Task: estimate the r2SCAN result for an O atom (neighbours Zn at 1.97 Å (which has 4 O), In at 2.07 Å (5 O), In at 2.09 Å (5 O); 2.4 Å from the defect) at an O vacancy (charge +1; the missing O was bonded to 2 In, 1 Ga and 1 Zn; nearest metals Ga at 1.5 Å, Zn at 2.0 Å, In at 2.1 Å, In at 2.6 Å and Zn at 3.3 Å) in amorphous InGaZnO4 (cooled at 3 K/ps) (remark: not checked against measurements; a learned potential made the glass; this form is never the stable one in HSE06).
Answer: ¹⁷O isotropic hfcc -34.3 MHz, ¹⁷O hyperfine principal value (smallest in magnitude) -27.5 MHz, intermediate-magnitude principal value of the ¹⁷O hyperfine tensor -28.0 MHz and largest-magnitude principal component of the oxygen-17 hyperfine interaction -47.4 MHz